{"compound": "diamond cubic Si", "space_group": "Fd-3m", "system": "N on Si's site next to Se on Si's site, charge 0, spin 1/2, about C3v symmetry, nucleus: Si with 4 Si at 2.36 Å, 5.88 Å from the atom with the most spin, mean of 6 alike", "method": "HSE06", "remark": "the cell is far too small for this state; sensitive to the k-mesh", "net spin on the atom (in its Voronoi cell) [electrons]": 0.007, "net s spin on the atom (in its PAW sphere) [electrons]": 0.002, "net p spin on the atom (in its PAW sphere) [electrons]": 0.001}
{"compound": "4H-SiC", "space_group": "P63mc", "system": "vanadium (V, which isn't a vacancy) on Si's site, 4H polytype, charge -1, spin 1, on the quasi-cubic site of Si, about C3v symmetry, nucleus: Si with 4 C at 1.85 to 1.91 Å, 3.14 Å from the atom with the most spin, mean of 3 alike", "method": "r2SCAN on HSE06 geometries", "net spin on the atom (in its Voronoi cell) [electrons]": 0.010}
{"compound": "monoclinic ZrO2", "system": "iridium-on-zirconium substitution, charge +3, spin 2, about C1 symmetry, nucleus: Ir with 6 O at 1.86 to 2.00 Å, part of the defect and with the most spin", "method": "PBEsol on HSE06 geometries", "remark": "not a gapped ground state in this method", "net spin on the atom (in its Voronoi cell) [electrons]": 1.428}
{"compound": "rutile TiO2", "system": "technetium-on-titanium substitution, charge -1, spin 1, about D2h symmetry, nucleus: Ti with 6 O at 1.86 to 2.05 Å, 2.84 Å from the atom with the most spin, mean of 2 alike", "method": "PBEsol on HSE06 geometries", "net spin on the atom (in its Voronoi cell) [electrons]": -0.025}
{"compound": "hexagonal La2O3", "space_group": "P-3m1", "system": "Ge on La's site next to Si on La's site, charge -1, spin 1/2, about C1 symmetry, nucleus: La with 7 O at 2.36 to 2.80 Å, 3.41 Å from the atom with the most spin", "method": "r2SCAN on HSE06 geometries", "remark": "this charge is never the stable one", "net spin on the atom (in its Voronoi cell) [electrons]": 0.030}
{"compound": "β-Si3N4", "system": "hafnium-on-silicon substitution neighboring a carbon-on-silicon substitution, charge +1, spin 1/2, about C1 symmetry, nucleus: Hf with 5 N at 1.99 to 2.78 Å, part of the defect, 3.22 Å from the atom with the most spin", "method": "DD-PBE0 on HSE06 geometries", "net spin on the atom (in its Voronoi cell) [electrons]": -0.005}
{"compound": "ordered Hf0.5Zr0.5O2", "space_group": "Pc", "system": "scandium-on-hafnium substitution neighboring a lanthanum-on-hafnium substitution, polar orthorhombic phase, Hf and Zr in alternate (001) planes, charge -1, spin 1/2, about C1 symmetry, nucleus: La with 8 O at 2.30 to 2.94 Å, part of the defect, 2.31 Å from the atom with the most spin", "method": "PBEsol on HSE06 geometries", "remark": "this charge is never the stable one", "net spin on the atom (in its Voronoi cell) [electrons]": 0.036}
{"compound": "hafnon (HfSiO4)", "system": "germanium-on-hafnium substitution, charge +1, spin 1/2, about C1 symmetry, nucleus: O with 1 Si at 1.57 Å and 1 Hf at 2.08 Å, 2.56 Å from the atom with the most spin", "method": "r2SCAN on HSE06 geometries", "net spin on the atom (in its Voronoi cell) [electrons]": 0.105}